First-principles data

product complex of the gas-phase protolysis Sc(N(CH₃)₂)3 + CH₃OH → Sc(N(CH₃)₂)2(CH₃O) + HN(CH₃)₂, singlet state; ωB97X-D3(BJ); Sc-N distance (bond that the reaction breaks): 2.29 Å; Sc-N Mayer bond order (bond that the reaction breaks): 0.33; H-O distance (bond that the reaction breaks): 3.30 Å; H-O Mayer bond order (bond that the reaction breaks): 0.00; Sc-O distance (bond that the reaction forms): 1.90 Å; Sc-O Mayer bond order (bond that the reaction forms): 0.80
protolytic ligand exchange Sc(N(CH₃)₂)3 + CH₃OH → Sc(N(CH₃)₂)2(CH₃O) + HN(CH₃)₂ in the gas phase; ωB97X-D3(BJ); Sc-N distance (reacting bond in the first reactant): 2.00 Å; Sc-N Mayer bond order (reacting bond in the first reactant): 0.88; Hirshfeld charge on the Sc in the first reactant: 0.68 e; H-O distance (reacting bond in the second reactant): 0.96 Å; H-O Mayer bond order (reacting bond in the second reactant): 0.98
transition state of the gas-phase silylation Sc(Me-amd)3 + SiH4 → Sc(Me-amd)2(SiH3) + HMe-amd, singlet path; HMe-amd: N,N'-dimethylacetamidine, Me-amd: N,N'-dimethylacetamidinate; ωB97X-D3(BJ); Sc-N distance (breaking bond): 2.21 Å; Sc-N Mayer bond order (breaking bond): 0.69; H-Si distance (breaking bond): 1.83 Å; H-Si Mayer bond order (breaking bond): 0.56; Sc-Si distance (forming bond): 3.01 Å; Sc-Si Mayer bond order (forming bond): 0.33
gaseous Sc(NH2)(OiPr)2⁻, doublet, anion of: amidodiisopropoxoscandium; ωB97X-D3(BJ); Sc-N distance: 2.049 Å; Sc-O distance (center to ligand): 1.920 Å; smallest N-Sc-O angle: 111 degrees; largest N-Sc-O angle: 112 degrees; O-Sc-O angle: 116 degrees